First-principles data

Formula	Space group	System	Theory	Average nearest-neighbor distance [angstrom]	Film thickness (nucleus to nucleus) [angstrom]	Minimum nearest-neighbour distance [angstrom]
Br6 Cs1 Sb1 Sn1	P312, trigonal	(11-20) slab, 11.2 Å slab	PBEsol	2.778	9.942	2.584
Mo1 Ta2	P4/nmm, tetragonal	(001) slab, 9.8 Å slab	r2SCAN	2.784	7.991	2.777